Calculated properties

Calculations on Ni5GaP [P4/mmm, No. 123] with r²SCAN yield a mean density of states in a window of roughly ±0.2 eV centred on EF of 0.169 states/eV per atom.

Calculations on TaTiW2 [Fm-3m] with HSEsol yield a mean density of states in a window of roughly ±0.2 eV centred on EF of 0.934 states/eV per atom and an avg. Fermi velocity vF of 6.752 10⁵ m/s.

Calculations on Ti2TaC [P6_3/mmc, No. 194] (pressure: 5 GPa) with AM05 yield a mean density of states in a window of roughly ±0.2 eV centred on EF of 0.915 states/eV per atom.

With PBEsol, we obtain for TiV2Mo [Immm, No. 71] a mean density of states in a window of roughly ±0.2 eV centred on EF of 1.371 states/eV per atom, an avg. Fermi velocity vF of 3.053 10⁵ m/s, a G_Hill of 59.22 GPa, a Young's modulus E in the Hill approximation of 160.6 GPa, a Voigt-Reuss-Hill Poisson ratio ν_VRH of 0.356 and a longitudinal sound speed in the polycrystalline material of 6.092 km s⁻¹.

With HISS, we obtain for Ti3SbO2 [P-3m1, No. 164] (pressure: 6 GPa) a mean density of states in a window of roughly ±0.2 eV centred on EF of 0.478 states/eV per atom.

With PBEsol, we obtain for CaYPd4Si2P2 [P4mm, No. 99] (ε_[110] = +1%, uniaxial) a mean density of states in a window of roughly ±0.2 eV centred on EF of 0.404 states/eV per atom, a strain energy of 0.444 meV per atom and a uniaxial stress σ (positive in tension) of 0.939 GPa.

Calculations on Sc2ZrTaN4 [P2/m, No. 10] (ε_[001] = +1.5%, uniaxial) with r²SCAN yield a mean density of states in a window of roughly ±0.2 eV centred on EF of 0.270 states/eV per atom, a strain energy of 2.984 meV per atom and a uniaxial stress σ (positive in tension) of 5.848 GPa.

Calculations on NbCo3Ni2 [P4/mmm, No. 123] with WC yield a mean density of states in a window of roughly ±0.2 eV centred on EF of 1.497 states/eV per atom, an electron spin polarization in an energy window around EF of -63.15 %, a maximum local spin moment of 1.702 μB, a MAE per atom (> 0 for easy axis) of 0.023 meV per atom, a MCA energy density (+ easy axis, − easy plane) of 0.315 MJ/m³ and an element-resolved orbital moment for the most magnetic element of 0.092 μB.

With OFR2, we obtain for HfTi3CrC5 [R3m, No. 160] (remark: doubtful: the average over energy may be far from the value at the Fermi level itself, and can even change the other way) a mean density of states in a window of roughly ±0.2 eV centred on EF of 0.328 states/eV per atom.

With rMS-RPBEl, we obtain for HfPdFeGa [F-43m, No. 216] (remark: not the ground state) a mean density of states in a window of roughly ±0.2 eV centred on EF of 0.446 states/eV per atom, an avg. Fermi velocity vF of 3.875 10⁵ m/s, an electron spin polarization in an energy window around EF of 36.10 % and a maximum local spin moment of 1.254 μB.

Calculations on Ru2B3 [P63/mmc] (at 15 GPa) with r²SCAN+rVV10 yield a mean density of states in a window of roughly ±0.2 eV centred on EF of 0.177 states/eV per atom.

Calculations on Pd3Al [Pm-3m, No. 221] with optB88-vdW yield a mean density of states in a window of roughly ±0.2 eV centred on EF of 0.792 states/eV per atom and an avg. Fermi velocity vF of 3.511 10⁵ m/s.

Calculations on Ti2RhAl5 [C2/m, No. 12] with r²SCAN yield a mean density of states in a window of roughly ±0.2 eV centred on EF of 0.522 states/eV per atom, a G_Hill of 64.34 GPa, a Young's modulus E in the Hill approximation of 165.8 GPa, a Voigt-Reuss-Hill Poisson ratio ν_VRH of 0.288, a longitudinal sound speed in the polycrystalline material of 6.927 km s⁻¹ and an aggregate shear-wave velocity VS of 3.779 km s⁻¹.

With PBEsol, we obtain for Pt2AuCu2Pd3 [C2/m, No. 12] (ε_[010] = +2.4%, uniaxial) a mean density of states in a window of roughly ±0.2 eV centred on EF of 0.835 states/eV per atom, a strain energy of 2.981 meV per atom and a uniaxial stress σ (positive in tension) of 3.106 GPa.

Calculations on BeCu3Te4 [P-43m, No. 215] with N12 yield a mean density of states in a window of roughly ±0.2 eV centred on EF of 0.587 states/eV per atom.

Calculations on BaCo2Si [P6_3/mmc, No. 194] (ε_biax = -1.2% in the (0001) plane) with HSE06 yield a mean density of states in a window of roughly ±0.2 eV centred on EF of 0.242 states/eV per atom, an electron spin polarization in an energy window around EF of -14.30 % and a maximum local spin moment of 1.832 μB.